First-principles data

AuCsSSe2(001) [C2/c], 3.5 Å thick layer | DFT-r2SCAN | ionization potential (IP): 5.00 eV
GeHgSb2(110) [I-42d], 4.5 Å thick layer | r2SCAN+SOC | computed Eg^dir: 0.569 eV
AgAl4Cu(11-20) [P3m1], 8.5 Å thick layer | DFT-HSE06 | computed VBM–CBM gap: 0.00 eV
ScHf2N3 [P-3m1] | r2SCAN-L | density of states N(E) averaged over approximately EF ± 0.2 eV: 0.254 states/eV per atom
LiRb2Sb [Cmcm] | DFT-r2SCAN | photon energy at which the absorption coefficient reaches 10 μm⁻¹: 2.146 eV | reflectance at 589 nm: 30.21 % | n(589 nm): 3.393 | n(193 nm): 1.091 | k (193 nm): 0.942
Ta2Nb5N7 [P-6m2] | DFT-PBEsol | formation energy: -1.33 eV/atom
Al2NbNi(110) [P4/mmm], 10.1 Å thick layer | DFT-PBEsol | E_surf: 1.97 J/m^2
ordered Hf0.5Zr0.5Si0.5Ge0.5O4 [I-4m2] | SevenNet-0 (machine-learned potential) | C44: 75.28 GPa | highest phonon frequency at q = 0 for the cell used in the calculation: 922.7 1/cm | ΔH_mix relative to Hf2SiGeO8 (I-4m2) and Zr2SiGeO8 (I-4m2): 1.813 meV atom⁻¹ | Hill-averaged Poisson ratio: 0.313 | longitudinal wave velocity of the polycrystalline aggregate: 7.235 km/s | isotropic aggregate VS: 3.776 km/s
TiV5(100) [Cmmm], 8.6 Å thick layer | DFT-HSE06 | density of states N(E) averaged over approximately EF ± 0.2 eV: 0.901 states/eV per atom
β-AuTi3, Zr substituting for Au (Zr(Au)), doped with 12.5% zirconium | TASK | density of states N(E) averaged over approximately EF ± 0.4 eV: 1.032 states/eV per atom
vysotskite (palladium(II) sulfide), Cl substituting for S (Cl(S)), site fraction 1/16 | MACE-MPA-0 (machine-learned potential) | substitution energy: 0.26 eV
NSc3Si, (100) thin film, about 9 Å thick, orientation given in the ordered crystal's axes, with gallium in place of the outermost scandium | DFT-PBEsol | density of states N(E) averaged over approximately EF ± 0.2 eV: 0.541 states/eV per atom
fergusonite lutetium niobate | DFT-r2SCAN | volume per atom: 11.9 A^3/atom
HfZr2Pd4As4 [P1], neutral Pd-on-Zr antisite (5-fold site), 33-atom cell | TASK | density of states N(E) averaged over approximately EF ± 0.4 eV: 0.312 states/eV per atom
ordered In0.375Ga0.5Al0.125N [Pm], neutral Al antisite on the Ga site (Al(Ga)) (site 2 of 4), 32-atom cell, μi = μi(pure element) | MACE-MPA-0 (machine-learned potential) | energy of formation: -1.65 eV
ordered In0.5Ga0.5S [Cm], freestanding sheet, layer count 2 | r2SCAN+D3(BJ) | computed VBM–CBM gap: 2.23 eV